crystal & symmetry & case & functional & remark & result \\
\hline
gamma-manganese dioxide(001) surface & C2/m & 19.6 Å thick & HISS & not the ground state & IP 9.30 eV \\
LiNbO3-type ZnGeO3 & R3c & In substituting for Zn, 1 in 8 & vdW-DF2 & doubtful & ΔE_sub 0.52 eV \\
MgYAu4Zn2 & R-3m & Lu substituting for Y, 1 in 4 & HISS & - & DOS near E_F (about ±0.4 eV) 0.297 states/eV per atom \\
tetragonal Br5Cs2ITh & I4mm & - & DFT (PBEsol) & - & orientationally averaged effective hole mass (harmonic average) 1.036 m0; enthalpy of mixing ΔH_mix from the Fm-3m end members Cs2ThI6 and Cs2ThBr6 2.954 meV/atom \\